Simulation summary

When Al3Cu2 (P-3m1, trigonal) is calculated with PBE, the ρλ along the c-axis is 13.18 10⁻¹⁶ Ω m².
When WTaGe2Si2 (P4/mmm) is calculated with PBEsol, the ρλ along the c-axis is 43.56 10⁻¹⁶ Ω m², the Hill-averaged shear modulus GH is 156.0 GPa, the Young's modulus (Voigt–Reuss–Hill average) is 369.8 GPa, the elastic stiffness c11 is 326.2 GPa, the elastic stiffness c12 is 144.0 GPa and the elastic stiffness c13 is 99.99 GPa.
We ran PBEsol on N3TiZr2 (P-3m1, trigonal) and found that its ρλ along the c-axis is 7.228 10⁻¹⁶ Ω m².
When MoP3TaW (P-6, hexagonal) is calculated with PBEsol, the ρλ along the c-axis is 16.88 10⁻¹⁶ Ω m².
When VSe (P63/mmc) (on the lattice of VP) is calculated with PBE, the ρλ along the c-axis is 7.076 10⁻¹⁶ Ω m².
We ran PBEsol on AuAg2Sb (P-6m2) and found that its ρλ along the c-axis is 14.34 10⁻¹⁶ Ω m².
When 1T-platinum(IV) selenide is calculated with PBE+D3(BJ), the ρλ along the c-axis is 31.66 10⁻¹⁶ Ω m².
We ran PBEsol on Al2Ni (P-3m1, trigonal) and found that its ρλ along the c-axis is 8.862 10⁻¹⁶ Ω m².
When hcp elemental cadmium (P6_3/mmc, hexagonal) is calculated with PBE, the ρλ along the c-axis is 12.36 10⁻¹⁶ Ω m².
We ran PBE on BaBi2Ru2 (I4/mmm, tetragonal) and found that its ρλ along the c-axis is 30.92 10⁻¹⁶ Ω m².
We ran PBEsol on GeNi3PdSi (P3m1, trigonal) and found that its ρλ along the c-axis is 11.49 10⁻¹⁶ Ω m².
We ran PBEsol on PdAgCuBi (P3m1) and found that its ρλ along the c-axis is 10.57 10⁻¹⁶ Ω m².
When IrRu4 (I4/mmm, tetragonal) is calculated with PBE, the ρλ along the c-axis is 5.414 10⁻¹⁶ Ω m².
When hexagonal WC (P-6m2) is calculated with RPBE, the ρλ along the c-axis is 28.71 10⁻¹⁶ Ω m².
When ThCr2Si2-type Ni2KSe2 (I4/mmm) is calculated with PBE, the ρλ along the c-axis is 33.62 10⁻¹⁶ Ω m².
When SrCu2Ge2 (I4/mmm) is calculated with PBEsol, the ρλ along the c-axis is 10.09 10⁻¹⁶ Ω m².
We ran PBEsol on PtRu2 (P-62m, hexagonal) and found that its ρλ along the c-axis is 4.633 10⁻¹⁶ Ω m².
We ran PBEsol on YRh2Ge2 (I4/mmm) and found that its ρλ along the c-axis is 10.84 10⁻¹⁶ Ω m².
We ran PBE on C3TaZr2 (I4/mmm, tetragonal) and found that its ρλ along the c-axis is 12.82 10⁻¹⁶ Ω m².
When Al3Os2 (I4/mmm, tetragonal) is calculated with PBE, the ρλ along the c-axis is 40.17 10⁻¹⁶ Ω m².
We ran PBE on In2Li3 (R-3m, rhombohedral) and found that its ρλ along the c-axis is 23.22 10⁻¹⁶ Ω m².
When Al2Ru3Ti (P-3m1, trigonal) is calculated with PBE, the ρλ along the c-axis is 11.63 10⁻¹⁶ Ω m².
When BiCu2Sn (P-6m2, hexagonal) is calculated with PBE, the ρλ along the c-axis is 12.02 10⁻¹⁶ Ω m².
When C3HfZr2 (P-3m1, trigonal) (on the lattice of Zr2TiC3) is calculated with PBE, the ρλ along the c-axis is 28.59 10⁻¹⁶ Ω m².